Within DFT-LDA, a sheet of SnGeTe4 is found to have a WF of 5.3 eV.

A sheet of VSnS4 was studied in r²SCAN, where its WF equals 6.4 eV.

Within HSE, a sheet of PbGeSe2Te (remark: doubtful: this k-mesh is coarse for a metal) is found to have a WF of 6.0 eV.

Within GGA-PBEsol, a sheet of TaS2 (tantalum(IV) sulfide) is found to have a WF of 6.0 eV.

Within GGA-PBEsol, a sheet of NbWS4 is found to have a WF of 5.9 eV.

Within PW91, a sheet of NiO (nickel monoxide) (in-plane strain: +2%, biaxial) is found to have a WF of 5.1 eV.

Within vdW-DF-C09, a sheet of ReSSe (remark: doubtful) is found to have a WF of 4.4 eV.

A sheet of CoBiSbTe4 was studied in HSEsol (remark: doubtful: this k-mesh is coarse for a metal), where its WF equals 4.4 eV.

A sheet of NdLaBr4 was studied in GGA-PBEsol, where its WF equals 3.8 eV.

A sheet of TaWSe4 was studied in RPBE, where its WF equals 5.2 eV.

A sheet of TaWS2Se2 (-1.6% uniaxial strain in its plane, at right angles to a shortest lattice vector) was studied in GGA-PBE (remark: doubtful), where its WF equals 5.5 eV.

A sheet of ZrSnSe4 (in-plane strain: +2%, biaxial) was studied in PW91, where its WF equals 6.2 eV.

A sheet of Sc2C2IBr (keeping the Y2C2IBr lattice) was studied in GGA-PBE (remark: doubtful), where its WF equals 4.9 eV.

A sheet of HfSnSe4 (keeping the HfSnS4 lattice) was studied in r²SCAN (remark: doubtful), where its WF equals 5.8 eV.

A sheet of NbAsBr was studied in GGA-PBEsol (remark: doubtful), where its WF equals 4.1 eV.

Within RPBE, a sheet of MoReSe4 is found to have a WF of 4.2 eV.

Within GGA-PBE, a sheet of FeI2 (ferrous iodide) is found to have a WF of 4.9 eV.

A sheet of TiSnTaS6 was studied in SCAN (remark: doubtful), where its WF equals 5.8 eV.

A sheet of LiTa2S4 was studied in PBE+SOC, where its WF equals 5.7 eV.

A sheet of WVSe2Te2 (keeping the WMoSe2Te2 lattice) was studied in GGA-PBEsol (remark: doubtful), where its WF equals 4.8 eV.

Within GGA-PBE, a sheet of TaMoS2Se2 (in-plane strain: +2%, biaxial) is found to have a WF of 5.6 eV.

A sheet of TaWS3Se was studied in GGA-PBE (remark: doubtful), where its WF equals 5.6 eV.

Within SCAN, a sheet of In2Te3 (diindium tritelluride) (in-plane strain: +1%, biaxial) is found to have a WF of 5.6 eV.

A sheet of SbI2 was studied in DFT-LDA, where its WF equals 4.8 eV.